Computed values

compound & symmetry & system & functional & remark & result \\
\hline
bare Mo(110) & - & reaction Ru(EtCp)2 → C14H17Ru* + H* (by C-H scission; Ru(EtCp)2 = bis(ethylcyclopentadienyl)ruthenium) at a full inhibitor layer of pyridine (bound by pyridine → C5H4N* + ½ H2; 4.6 per nm²), less one molecule per cell,, 1.54 nm² cell, gas at 10 Pa & transition-state theory on optB88-vdW//r²SCAN+rVV10 & not checked against measurements; the inhibitors move aside, over an unknown barrier; with estimated vibrations & Arrhenius activation energy of the reaction from the adsorbed state at 250 °C 0.83 eV; log k (base 10, k in s⁻¹) for the surface reaction from the adsorbed state at 250 °C 4.9; log10(k_−1/s⁻¹) for the reverse step at 250 °C 4.8; log10 of the reactive sticking probability at 250 °C -3.8 \\
m-hafnium dioxide & - & C$_{O}$, defect charge -2, O site with CN = 4, host d(O–Hf) = 2.14–2.25 Å & r2SCAN & such values missed their lab check & O 1s binding energy shift relative to defect-free bulk in the initial-state approximation (single atom 3.3 Å from the defect centre) -0.51 eV; O 1s binding energy shift relative to defect-free bulk in the initial-state approximation (single atom 3.5 Å from the defect centre) -0.46 eV; O 1s binding energy shift relative to defect-free bulk in the initial-state approximation (single atom 3.6 Å from the defect centre) -0.35 eV; O 1s binding energy shift relative to defect-free bulk in the initial-state approximation (single atom 4.1 Å from the defect centre) -0.54 eV; O 1s binding energy shift relative to defect-free bulk in the initial-state approximation (single atom 4.3 Å from the defect centre) -0.63 eV \\
amorphous InGaZnO4 of low density (5.24 g/cm³) & - & Zn atom (bonded to 4 O; 3.09 Å from the defect) at an O vacancy holding one H (charge -1; as H on metal; the missing O was bonded to 2 Ga and 1 Zn; nearest metals Ga at 1.8 Å, Zn at 2.0 Å, Ga at 2.8 Å, Zn at 3.1 Å and Zn at 3.6 Å) & r2SCAN & not checked against measurements; a learned potential made the glass; it may ionize in a larger cell; metals trap two of the electrons, and in HSE06 such forms are almost never as stable as charge +1; without the cell's charged background, about 0.2 eV higher per unit of positive charge; with the core hole its sign may differ & ΔE$_{B}$(Zn 1s, initial state) with respect to the pristine-film Zn average 0.20 eV; initial-state chemical shift of the Zn 1s XPS binding energy from the same atom's defect-free value 0.02 eV \\
solid Ga2(C2H7N2)2(Me)4 (C2H7N2 has SMILES CN(C)[NH-]) & - & molecular crystal, space group P-1, 1 formula unit per primitive cell & r²SCAN-D4//rev-vdW-DF2 & the same calculation in rev-vdW-DF2 missed its lab check on differences between like compounds; melting and decomposition are ignored; this method overstates metal-organics' vapor pressures, on average over tenfold & base-10 logarithm of the vapor pressure in Pa at 25 °C 0.5; base-10 logarithm of the vapor pressure in Pa at 75 °C 2.9; base-10 logarithm of the vapor pressure in Pa at 125 °C 4.6; sublimation point at 1 Torr 331 K \\
WO(OH)Cl$_{2}$(ads) → WOCl$_{2}$(ads) + OH(ads) on W(110) & - & - & RPBE//rev-vdW-DF2 & this method puts whole depositions too far uphill & reaction energy for separately adsorbed reactants and products -0.01 eV \\
180° domain wall on the (11-20) plane in wurtzite Al$_{0.750}$Sc$_{0.250}$N & - & (11-20) armchair IDB, one 240-site random-alloy cell & r²SCAN on r²SCAN+rVV10 geometries & not checked against measurements & domain-wall energy 240 mJ/m²; mean barrier for sideways motion of the flat domain wall by one step 198 mJ/m² \\
a-TiO$_{2}$ (4.1 OH/nm²) & - & tricarbonyl(trimethylenemethane)ruthenium adsorbed, lateral cell area: 1.46 nm² & rev-vdW-DF2//r²SCAN+rVV10 & not checked against measurements; one patch of a glass that a learned potential made & E$_{ads}$ of the molecule (negative = bound) -0.67 eV \\
4H-SiC & P63mc & Au on Si's site, on the 2b site with 4 C neighbours at a mean 1.89 Å & r2SCAN & - & Au–C nearest-neighbour bond length for charge +2 2.09 Å; Δr(Au) from the lattice site, q = +2 0.02 Å; Au–C nearest-neighbour bond length for charge +1 2.10 Å; Δr(Au) from the lattice site, q = +1 0.02 Å; Au–C nearest-neighbour bond length for charge 0 2.13 Å; Δr(Au) from the lattice site, q = 0 0.01 Å \\
amorphous multicomponent oxide with In, Ga and Zn cations in a mole ratio of 1:3:2 & - & Ga atom (bonded to 4 O; 3.26 Å from the defect) at an O vacancy holding one H (charge +1; as H on metal; the missing O was bonded to 2 In and 1 Ga; nearest metals Ga at 1.8 Å, In at 2.1 Å, In at 2.2 Å, Ga at 3.1 Å and Ga at 3.2 Å) & r2SCAN & such values missed their lab check; a learned potential made the glass & ⁷¹Ga C_Q 20.9 MHz; electric-field-gradient (EFG) asymmetry η 0.65 \\
elementary step CH$_{2}$C* → CH$_{2}$* + C* on CoAl(110) with mixed Al/Co termination & - & - & harmonic transition-state theory on rev-vdW-DF2 & this method missed its lab check on barriers; a lower minimum than the products' lies just after the saddle & lg(k$_{rev}$/s⁻¹) at 300 °C, site-normalised, unit coverages 1.1 \\
clean GaN(000-1) surface with gallium adatoms in a (2×2) arrangement & - & reaction GaCH3(g) → GaCH3* (adsorption of a growth species), 1.05 nm² slab cell & r²SCAN+rVV10 & not checked against measurements; a bond of the slab itself opens; includes a rearrangement of the surface & E$_{ads}$ (negative for exothermic adsorption) -3.46 eV \\
reaction Mo((CH3)3CN)2(N(CH3)2)2(NH)* → Mo((CH3)3CN)2(HN(CH3)2)(N(CH3)2)N* on Mo/N-terminated β-Mo2N(001) & - & - & harmonic transition-state theory on optB88-vdW//rev-vdW-DF2 & the same calculation in rev-vdW-DF2 missed its lab check on barriers; further bonds break past the saddle & log10 of the rate constant of the forward reaction in s⁻¹ at 200 °C 3.6; log10 of the rate constant of the forward reaction in s⁻¹ at 300 °C 5.2; log10 of the rate constant of the forward reaction in s⁻¹ at 400 °C 6.3; log10 of the reverse rate constant in s⁻¹ at 300 °C 6.7 \\
reaction Ru(cymene)(chd)* → Ru(chd)* + cymene* on Ru(10-15) & - & chd: 1,3-cyclohexadiene, cymene: p-cymene & RPBE//rev-vdW-DF2 & the barrier may be far too high, as the path may not begin at the reactant's lowest pose & reaction barrier measured from the adsorbed reactant 1.33 eV; transition-state energy referenced to the vapor-phase reactant -0.72 eV \\
gas-phase dissociation Cl2 → Cl + Cl & - & parent molecule: chlorine & B2GP-PLYP-D3(BJ)//ωB97X-D3(BJ) & not checked against measurements & bond dissociation energy at 0 K 2.28 eV \\
the aqueous reaction HF + Si(GeH3)2(SiH3)(SiH2OH) → SiH2F(OH) + SiH(GeH3)2(SiH3) & - & undissociated molecules at 1 mol/L in pure water, no explicit solvent & r²SCAN-D4/SMD//B3LYP-D4 & checked against only a few measurements; the continuum hydrates HF too weakly & free-energy change ΔG from reactants to products at 25 °C -131.2 kJ mol⁻¹ \\
β-silicon nitride & P6$_{3}$/m, No. 176 & As$_{N}$, charge -1, spin 1/2, on the N site with 3 Si at a mean 1.74 Å, about C1 symmetry, nucleus: As with 3 Si at 2.15 to 2.25 Å, part of the defect, 2.25 Å from the atom with the most spin & r²SCAN on HSE06 geometries & this charge is never the stable one & eQV_zz/h at the ⁷⁵As nucleus 46.4 MHz; Voronoi atomic spin population ρ 0.004 electrons \\
hydroxylated WZ ZnO(10-10) (per nm²: 3.0 terminal OH, 3.0 μ-OH, 3.0 H$_{2}$O) & - & band of the bend of OH bonded to three Zn (the higher in wavenumber of 2 such; 4 modes per cell), lateral cell size 1.3 nm² & PBEsol & not checked against measurements & absolute IR intensity A per cell (E-field perpendicular to the surface) 0.5 km/mol \\
polar Pca2₁ phase of ZrO$_{2}$ with 3.12 cat.% Ca and compensating vacancies on 1.56% of O sites & - & (001) film, +1% biaxial strain, Zr$_{31}$CaO$_{63}$ SQS cell, homogeneous polarization switching via Pbcm with O crossing the cation planes & LDA & the same calculation in r2SCAN+rVV10 missed its lab check; real films switch at far lower fields & intrinsic coercive field for forward switching, from the steepest slope of the energy path 15.2 MV/cm; backward intrinsic coercive field (maximum-slope estimate from the switching path) 15.2 MV/cm \\
the reactant complex of the gas-phase reaction HfCpCl3 + SiF(OH)(OSiH3)2 → Hf(OSiF(OSiH3)2)Cl3 + CpH & - & singlet; second reactant: a molecular model of a silanol beside a fluoride; surface modeled: silica & r²SCAN-D4//ωB97X-D3(BJ) & not checked against measurements & H − H(separated reactants) at 298 K -49.7 kJ mol⁻¹ \\
SiO$_{2}$(101) (α-cristobalite, 4.9 single Si-OH/nm²) & - & ordered monolayer of the silanetriol C6H8O3Si (O-H* + R-Si(OH)3 → O-Si(OH)2R* + H2O, R = phenyl), packing density 4.9 molecules/nm², 2 per supercell & rev-vdW-DF2 & not checked against measurements; the silanes aren't cross-linked; includes a rearrangement of the surface & per-molecule reaction energy ΔE$_{r}$ (from the uncoated surface and gaseous reactant, ΔE$_{r}$ < 0 favorable) -0.84 eV; energy change per unit area on reaction of the gas with the uncoated surface (negative if energy is released) -4.1 eV/nm² \\
Ta-doped 2H-MoS$_{2}$ (P63/mmc, 12.5% of Mo sites substituted, 2.3×10²¹ cm⁻³) & - & bulk layered host at its undoped r2SCAN+rVV10 lattice constants, regularly spaced neutral dopants, without spin-orbit effects & HSE06 on r²SCAN+rVV10 geometries & not checked against measurements & E$_{VBM}$ − E$_{F}$ of the pure host at equal hole concentration with a homogeneous compensating background charge 0.745 eV \\
α-aluminium oxide & R-3c, No. 167 & Mg$_{Al}$, most stable configuration of each charge state & HSE06 & the supercell may bias an open shell's anisotropy; not checked against measurements & ΔE$_{f}$ (q = +1, E$_{F}$ = E$_{VBM}$) at a hydrostatic volume change ΔV/V$_{0}$ = -1.5% 169 meV; ΔE$_{f}$ (q = +1, E$_{F}$ = E$_{VBM}$) at a hydrostatic volume change ΔV/V$_{0}$ = +1.5% -170 meV; formation enthalpy change of the defect in charge state +1 with +2% equibiaxial strain in the (001) plane, Fermi energy at the valence-band edge -271 meV; change in defect formation energy at -1% strain under uniaxial stress along [100] for charge state +1, most favorable orientation, Fermi level at the VBM 57 meV; change in defect formation energy at +1% strain under uniaxial stress along [100] for charge state +1, most favorable orientation, Fermi level at the VBM -57 meV \\
substitutional defect Ag_Mo in an unsupported 2H-MoS$_{2}$ sheet one monolayer thick & - & - & HSE06 & the spin is unsure; such sites, shapes and spins missed their lab check & total magnetic moment (spin only) in charge state -1 4 Bohr magnetons \\
gaseous In2(C2H6NO)2(Me)4 in the saturated vapor over solid In2(C2H6NO)2(Me)4 (C2H6NO has SMILES CN(C)[O-]) & - & molecular solid, P21/c, 2 f.u. per primitive cell, assumed isostructural with the gallium analogue & r²SCAN+rVV10//rev-vdW-DF2 & the same calculation in rev-vdW-DF2 missed its lab check on differences between like compounds; melting and decomposition are ignored; the real compound may be bridged, and far less volatile & gas-phase mole fraction at the 1 Torr saturation temperature 1 \\
diamond cubic silicon & - & Re$_{Si}$, most stable configuration of each charge state & HSE06 & - & ΔE$_{f}$ (q = -1, E$_{F}$ = E$_{VBM}$) at a hydrostatic volume change ΔV/V$_{0}$ = -1.5% 6 meV; ΔE$_{f}$ (q = -1, E$_{F}$ = E$_{VBM}$) at a hydrostatic volume change ΔV/V$_{0}$ = +1.5% -6 meV; change in defect formation energy at -2% biaxial strain in the (001) plane, most favorable orientation, charge state -1, Fermi level at the VBM -99 meV; change in defect formation energy at +2% biaxial strain in the (001) plane, most favorable orientation, charge state -1, Fermi level at the VBM -188 meV; change in defect formation energy at -1% strain under uniaxial stress along [110] for charge state -1, most favorable orientation, Fermi level at the VBM -73 meV; change in defect formation energy at +1% strain under uniaxial stress along [110] for charge state -1, most favorable orientation, Fermi level at the VBM -44 meV \\
Br-adsorbed Pt(111) (θ = 15.0 Br/nm², initially adsorbate-free surface) & - & lateral cell area of 0.80 nm² & r²SCAN+rVV10 & a rebuilt layer, which a real surface needn't reach; r2SCAN+rVV10's magnetism here may be an artefact & average Bader charge, before surface modification, on surface Pt atoms that receive 1 added Br -0.05 e; average Bader charge on surface Pt atoms with 1 added Br, after surface modification 0.06 e; initial mean bond distance to back-bonded Pt neighbors, intact bonds, for surface Pt that takes up 1 added Br 2.783 Å; mean bond distance from surface Pt carrying 1 added Br to its back-bonded Pt neighbors, intact bonds, after modification 2.767 Å \\
rearranged form of bare C54-TiSi2(001), after adsorbing 11.5 H per nm² & - & reaction 1/2 H2(g) → H(surface), lateral cell area of 1.57 nm² & r²SCAN+rVV10 & not checked against measurements; a rebuilt layer, which a real surface needn't reach & mean differential reaction energy over the range from zero to this coverage -0.19 eV; mean differential reaction energy over the coverage step from 7.7 per nm² to this coverage -0.18 eV \\
Ir Σ5 (001) twist GB (fcc) with C & - & solute coverage of one atom per 0.74 nm² & RPBE & the same calculation in r2SCAN missed its lab check & E$_{seg}$ at the most stable segregation site, relative to an interstitial site in bulk Ir (negative if bound) -0.96 eV \\
amorphous multicomponent oxide with In, Ga and Zn cations in a mole ratio of 2:3:1 & - & 19 non-hydroxyl O atoms (those within 4 Å of the defect) at an O vacancy holding two H (charge +2; as one H on metal and a hydroxyl; the missing O was bonded to 2 In, 1 Ga and 1 Zn; nearest metals Ga at 1.8 Å, In at 2.2 Å, Zn at 2.5 Å, In at 2.5 Å and In at 3.6 Å) & r2SCAN & not checked against measurements; a learned potential made the glass; without the cell's charged background, about 0.2 eV higher per unit of positive charge & average initial-state O 1s BE shift vs. the same atoms in the defect-free cell 0.22 eV \\
the reaction CuO* → Cu* + O* on Cu(111) & - & - & optB88-vdW//rev-vdW-DF2 & the same calculation in rev-vdW-DF2 missed its lab check; the saddle has no imaginary mode on a rigid slab & reaction barrier measured from the adsorbed reactant 0.08 eV \\
HfZrO4 & Pc & interstitial Co, an ordered alloy, in the lowest form on its migration path & HSE06 & a rival form or path lies close; not checked against measurements & relaxation volume in charge state 0 8.8 Å^3 \\
α-calcium fluoride & - & Y$_{Ca}$ & DD-RSH-CAM & a lower state may be missing; the host's gap may be too wide; this method missed its lab check & (1+/0) defect level above the top of the valence band 11.86 eV; (1+/0) defect level below the bottom of the conduction band 1.48 eV; (0/1−) defect level above the top of the valence band 12.52 eV; (0/1−) defect level below the bottom of the conduction band 0.82 eV \\